DFT results

CH3CNC(CH2)CH2* → CH3CNC(CH)CH2* + H* step on the (101) face of Al/Cu-terminated θ-CuAl2 by RPBE//rev-vdW-DF2 (remark: not checked against measurements) => reaction energy (each species adsorbed separately) 0.75 eV
amorphous phase of In-Ga-Zn-O with 1:4:1 cation stoichiometry, O atom (bonded to 2 Ga and 2 Zn; 2.68 Å from the defect) at an O vacancy holding two H (charge +2; as one H on metal and a hydroxyl; the missing O was bonded to 1 In, 1 Ga and 2 Zn; nearest metals Zn at 1.9 Å, Zn at 2.0 Å, Ga at 2.2 Å, In at 2.4 Å and Ga at 3.5 Å) by LAK on r2SCAN geometries (remark: such values missed their lab check; a learned potential made the glass; the structure isn't a minimum in HSE06) => quadrupole coupling C_Q of ¹⁷O -2.69 MHz
aqueous conversion of [Hf(C6H4NO2)(OH)5]²⁻ (pentagonal bipyramidal, singlet, ligand bound by 1 carboxyl O and 1 ring N) to [Hf(C6H4NO2)(OH)5]²⁻ (octahedral, singlet, ligand bound by 1 carboxyl O), ligand, in any protonation state: picolinate by r2SCAN-D4/SMD//B3LYP-D4 with no outer waters (remark: not checked against measurements) => standard Gibbs energy change at 25 °C -3.0 kJ/mol
amorphous SiO2 on amorphous InGaZnO4 (model 2), O vacancy with 2 N in place of 2 O beside it (charge +6; 4.0 Å into the amorphous InGaZnO4 from the interface; nearest its centre are N at 1.0 Å, N at 1.0 Å and O at 2.6 Å) in a stack by PBEsol on HSE06 geometries (remark: atoms' shifts narrowly missed their lab check; one small model of the interface; includes a wider rearrangement of the stack; an unsure alignment; atoms move off their sites; the defect has rebonded away from its first site) => initial-state Ga 2p binding-energy shift caused by the defect (one atom 3.2 Å from the defect's centre, the lower in value of 2 sorts there) 0.60 eV, initial-state Ga 2p binding-energy shift caused by the defect (one atom 3.2 Å from the defect's centre, the higher in value of 2 sorts there) 1.11 eV, initial-state In 3d binding-energy shift caused by the defect (one atom 3.5 Å from the defect's centre) 1.89 eV, initial-state Zn 2p binding-energy shift caused by the defect (one atom 3.6 Å from the defect's centre) 1.06 eV, initial-state O 1s binding-energy shift caused by the defect (one atom 3.7 Å from the defect's centre) 1.11 eV, initial-state Zn 2p binding-energy shift caused by the defect (one atom 3.7 Å from the defect's centre) 1.04 eV
HfH2(CH3O)2 + BH3 → HfH3(CH3O) + BH2OCH3 (gas-phase ligand exchange) by PW6B95-D3(BJ)//ωB97X-D3(BJ) (remark: not checked against measurements) => reaction enthalpy at 298 K 46.7 kJ/mol
β-Si3N4(10-10) with 4.5 NH2 and 4.5 NH per nm², after replacing 1.5 NH2 per nm² by Cl, 1.32 nm² cell by rev-vdW-DF2//r2SCAN+rVV10 => shift of the vacuum level from the unmodified surface (against the potential deep in the slab) 0.58 eV
Si-I, complex of gold at a substitutional site and chromium at an interstitial site, net spin 3 μB at charge 0 and 4 μB at charge -1 by r²SCAN (remark: one charge would lose its carrier to a band; the carrier changes its orbital on the way; from an extrapolated curve; such barriers missed their lab check, and real ones can be far lower) => classical capture barrier from the configuration-coordinate curves (hole capture at charge -1) 1.40 eV
O vacancy near the amorphous Y2O3/amorphous SiO2 interface, 5.6 Å into the amorphous SiO2 from interface 1, at a site bonded to 2 Si by HISS (remark: one site in one model; includes a wider rearrangement of the stack; an unsure charge correction; the same calculation in HSE06 missed its lab check) => effective correlation energy U (charge +1) -2.00 eV
rhombohedral LaAlO3 (No. 167), nitrogen atom occupying an oxygen lattice site, net spin 1 μB at charge +4 and 0 μB at charge +3 by DD-r2SCAN (remark: it has rearranged away from the named sites; such barriers missed their lab check, and real ones can be far lower) => Marcus capture barrier (electron capture at charge +4) 2.37 eV, classical capture barrier from the configuration-coordinate curves (hole capture at charge +3) 0.05 eV, Marcus capture barrier (hole capture at charge +3) 0.06 eV
the gas-phase ligand exchange BBr3 + SiH(CH3)3 → BHBr2 + SiBr(CH3)3 by PW6B95-D3(BJ)//ωB97X-D3(BJ) (remark: not checked against measurements) => reaction enthalpy at 298 K -47.7 kJ/mol
rutile GeO2 (No. 136), complex of an aluminum atom occupying a germanium lattice site and a nitrogen atom occupying an oxygen lattice site, charge +4, C1 symmetry by PBEsol at r2SCAN's lattice (remark: the defect has a further local mode, which wasn't calculated; further local modes may be missing) => mean distance from N to 2 O neighbours (for the defect's N) 1.274 Å, mean distance from Al to 3 O neighbours (for the defect's Al) 1.744 Å
reaction Si2H6* → 2 SiH3* on Si-terminated Mo3Si(110) precovered with 7.4 Br per nm², 1.35 nm² cell by harmonic transition-state theory on r2SCAN+rVV10//rev-vdW-DF2 (remark: the same calculation in rev-vdW-DF2 missed its lab check on clean surfaces' barriers; the saddle has no imaginary mode on a rigid slab; the layer rearranges into a higher form than its reference, and a lower one may exist; the saddle is mainly another motion than the bond's breaking) => log10 of the forward rate constant in s⁻¹ (200 °C) -26.5, log10 of the forward rate constant in s⁻¹ (300 °C) -20.3, log10 of the forward rate constant in s⁻¹ (400 °C) -15.9, log10 of the reaction probability per collision from the gas (300 °C, if the layer doesn't block it) -32.8
decomposition of surface-bound N2O to surface-bound NO and N on Mo(110) with 8.9 coadsorbed Cl atoms per nm², 1.12 nm² cell by harmonic transition-state theory on r2SCAN+rVV10//rev-vdW-DF2 (remark: the same calculation in rev-vdW-DF2 missed its lab check on clean surfaces' barriers; the layer rearranges into a higher form than its reference, and a lower one may exist; an adsorbed state may be short-lived) => log10 of the forward rate constant in s⁻¹ (200 °C) 7.4, log10 of the forward rate constant in s⁻¹ (300 °C) 8.4, log10 of the forward rate constant in s⁻¹ (400 °C) 9.1
single Co atom adsorbed on the Cu(111) surface at 1/4 ML O coverage by r2SCAN+rVV10 (remark: not checked against measurements; the adatom is metastable, as it's lower once it enters or rearranges the surface; a lower route may have been missed; the added element's arrangement is assumed) => hopping diffusion barrier in the easiest direction 0.793 eV
amorphous SiO2 with a surface OH density of 4.1 nm⁻², band of the Si-O stretch of OH bonded to Si (mixed with the Si-O stretch of O bonded to Hf and Si; 2 modes per cell) at the reacting site after the step O-H* + O-Hf(C5H5)(NMe2)2* → (O)2Hf(C5H5)(NMe2)* + HNMe2 (earlier: HfCp(NMe2)3 binds at O-H and loses NMe2 as HNMe2), 1.5 nm² cell by GGA-PBEsol (remark: one small patch, and a learned potential made the glass; the product may have lower forms) => mean length of the stretching bonds 1.614 Å
AlN(10-10) (clean surface), etch step *Al + *NH2 + HBr(g) → *Al-Br + NH3(g) (HBr turning NH2 into NH3; once the site has reacted with 2 HBr), 0.93 nm² cell by r2SCAN+rVV10 => zero-point correction to the adsorption energy before reaction 0.02 eV, zero-point correction to the reaction energy (from the separated reactants to the separated products) 0.04 eV
a-Ti45Si30N25, melt-quenched by GGA-PBEsol (remark: a learned potential made the glass) => density 4.27 g/cm³
Mg-substituted polar orthorhombic Hf0.25Zr0.75O2 with Mg on 6.25% of cation sites and 3.12% of the O sites vacant to compensate it, stress-free, one quasi-random Zr23Hf7Mg2O62 cell, uniform polarization reversal with the polar and spacer layers swapping roles by HSE06 on r2SCAN+rVV10 geometries (remark: not checked against measurements) => switching barrier 46.1 meV per formula unit
Al(CH3CH(CH2)CH3)3Cl(a) → Al(CH3CH(CH2)CH3)3(a) + Cl(a) on Al/Cu-terminated η2-CuAl(001) in the b < c < a setting by harmonic transition-state theory on rev-vdW-DF2 (remark: this method missed its lab check on barriers) => log10 of the forward rate constant in s⁻¹ (200 °C) 6.5, log10 of the forward rate constant in s⁻¹ (300 °C) 7.7, log10 of the forward rate constant in s⁻¹ (400 °C) 8.5
clean, dimerized Si0.5Ge0.5(100) with p(2x2) dimer buckling, Ru atom (bonded to 8 C, and to Si and Ge of the surface) of intact adsorbed RuCp2, coverage 0.82 per nm² by HSE06 ΔSCF on r2SCAN+rVV10 geometries (remark: its lab check passed, but had no case like this; one random arrangement of the alloy; partly dissociated, with a bond stretched by over 18%; its calibration, in a metal, may not carry over; less sure for a transition metal in a compound) => core-level Ru 3d5/2 binding energy (from the vacuum level of the adsorbate-free surface, calibrated to one measured line) 285.45 eV
MgF2(110) facet, reaction Mg(OCH3)* + F* + CH3OH(g) → Mg(OCH3)2* + HF(g) at a top Mg atom (originally bonded to 5 F), 1.58 nm² cell by RPBE//r2SCAN+rVV10 (remark: not checked against measurements; a state may be metastable) => reaction energy of the ligand's uptake 1.04 eV
monoclinic ZrO2 (P21/c), N on O's site next to Y on Zr's site, in its lowest form at each charge by HSE (remark: the supercell may bias an open shell's anisotropy; its two charges lie on unlike sites or axes; not checked against measurements) => transition level above the valence band top at a hydrostatic volume change of -1.5% (+3/+1) 1.690 eV, transition level above the valence band top at a hydrostatic volume change of +1.5% (+3/+1) 1.760 eV, transition level above the valence band top at -2% biaxial strain in the (001) plane (+3/+1) 1.889 eV, transition level above the valence band top at +2% biaxial strain in the (001) plane (+3/+1) 1.645 eV, transition level above the valence band top at -1% strain under uniaxial stress along [100] (+3/+1) 1.740 eV, transition level above the valence band top at +1% strain under uniaxial stress along [100] (+3/+1) 1.702 eV
an extra He atom in amorphous TiN, mean over cells, at the highest saddle of the easiest endless path by r²SCAN (remark: a learned potential made the glass) => distance from He to the nearest host atom 1.91 Å, coordination number of He 5
bilayer of GaSe-type Ga2SeTe (Se-Ga-Ga-Te from the bottom) on SnSe2 in AbC AccA stacking, sites lettered from the bottom, anions in capitals, strained to a common lattice by HSE06-D3(BJ) on r2SCAN+rVV10 geometries (remark: not checked against measurements) => electrostatic potential step (vacuum above minus below) 392.3 mV